Calculated properties

crystal & case & method & remark & core-level Co 2p3/2 binding-energy shift (relative to the substrate's own line) [eV] \\
\hline
pristine Co(0001) & surface Co atom (bonded to 9 Co, and to C and O of the adsorbate; 0.1 Å above the adsorbate-free surface's top heavy atom) beside intact adsorbed butanal, coverage 1.19 per nm² & PBEsol ΔSCF on r²SCAN+rVV10 geometries & its lab check passed, but had no case like this; about the mean of a spin-split line & -0.02 \\